Simulation summary

Q: What does r²SCAN give for Fe2Pt7 (P-62m)?
A: The E_f is -0.19 eV per atom.

Task: estimate the vdW-DF2 result for GeSi₃Sn (Imm2).
Answer: hole conductivity effective mass (directional harmonic mean) 0.132 m₀

Q: What does PBEsol+DMFT give for RuV₇ (I4/mmm) (under uniaxial strain of -4.5% in the [001] direction, other dimensions fixed)?
A: The largest screened d-shell local moment in the paramagnetic phase is 0.264 μB, the max. d-shell μ_inst is 1.886 μB and the QP mass enhancement is 1.248.

Task: estimate the WC result for GaNiPdRh (F4̄3m).
Answer: near-Fermi-level density of states (DOS, window half-width ≈ 0.2 eV) 1.145 states/eV per atom, avg. Fermi velocity vF 1.722 10⁵ m/s, near-EF spin polarization -58.80 % and highest spin moment of any atom 0.525 μB

Task: estimate the SOGGA result for As₄O₇S (P1̄) (under 6 GPa) (remark: doubtful).
Answer: hole conductivity effective mass (directional harmonic mean) 1.142 m₀

Task: estimate the rev-vdW-DF2 result for HfSb (P2₁3).
Answer: near-Fermi-level density of states (DOS, window half-width ≈ 0.2 eV) 0.380 states/eV per atom

Q: What does SevenNet-0 (machine-learned potential) give for Cd2Zn3Se3Te2 (R3m)?
A: The lowest Γ-point phonon frequency excluding acoustic modes (imaginary reported as negative) is 25.63 cm-1.

Q: What does PET-MAD-S 1.6 (machine-learned potential) give for N₃Ti₄ (Cmmm)?
A: The lowest Γ-point phonon frequency excluding acoustic modes (imaginary reported as negative) is 215.0 cm-1.